Compound; Space group; System; Functional; Strain energy [meV atom⁻¹]; Shear stress τ [GPa]
Pb2In2KCs; P4mm, No. 99; under +3.38% shear between [100] and [001]; SOGGA; 0.717; 0.182